MgPo (F-43m, cubic) (type: NiAs) was studied in r²SCAN+rVV10, where its energy of the NiAs-type phase relative to this phase equals 16 meV/atom.